DFT results

With r2SCAN+rVV10, we obtain for an MFM capacitor at V = 0 (film: Pca21 Hf$_{0.5}$Zr$_{0.5}$O$_2$ (001), both electrodes: TiN (111) with Ti termination) (8 cation planes thick, ordered alloy, rock-salt TiN strained to fit the film, abrupt single-domain model, polarization counted from cubic fluorite, with 1/2 N added for each outermost cation at its top interface, polarized away from the top interface, at the interface that the polarization points away from) (remark: not checked against measurements; the film became distorted at an interface) an areal density of contacts from the film's O to the electrode's Ti of 22.7 per nm², a shortest length of contacts from the film's O to the electrode's Ti of 2.07 Å, a mean length of contacts from the film's O to the electrode's Ti of 2.14 Å, an areal density of contacts from the film's N to the electrode's Ti of 11.4 per nm², a shortest length of contacts from the film's N to the electrode's Ti of 2.08 Å and a mean length of contacts from the film's N to the electrode's Ti of 2.14 Å.